Computed values

## gallium selenide GaSe, two-dimensional crystal
PBEsol results
E$_{vac}$ − E$_{VBM}$: 5.87 eV

## sodium manganese chloride Na$_{2}$MnCl$_{4}$ (space group Pbam, No. 55), (010) facet, 17.6 Å thick film
revPBE results
net spin moment: 0.71 Bohr magnetons per atom